{"formula": "intragranular diffusion of Cl in bulk Rh", "xc": "GGA-PBEsol", "remark": "the same calculation in r2SCAN missed its lab check", "energy of the substitutional Cl above the most stable state of Cl there [eV]": 0.00, "energy of the pair of substitutional Cl and a vacancy on Rh sites above the most stable state of Cl there [eV]": 0.79, "energy of the Cl interstitial or interstitialcy above the most stable state of Cl there [eV]": 2.51}
{"formula": "chlorine diffusion along the CSL heterointerface of Cu(111) and Ru(0001)", "case": "commensurate 13:12 supercell, rotated 16.1°, with Ru strained -2.7%/-2.7%", "xc": "RPBE", "remark": "the same calculation in r2SCAN missed its lab check; an idealized interface", "energy of the substitutional Cl above the most stable state of Cl there [eV]": 0.00, "energy of the pair of substitutional Cl and a vacancy on Cu sites above the most stable state of Cl there [eV]": 0.00, "energy of the Cl interstitial or interstitialcy above the most stable state of Cl there [eV]": 1.11}
{"formula": "Cl diffusion along the Σ9 (221)[1-10] STGB in fcc Cu", "xc": "r²SCAN", "remark": "this method missed its lab check", "energy of the substitutional Cl above the most stable state of Cl there [eV]": 0.00, "energy of the pair of substitutional Cl and a vacancy on Cu sites above the most stable state of Cl there [eV]": 0.00, "energy of the Cl interstitial or interstitialcy above the most stable state of Cl there [eV]": 0.68}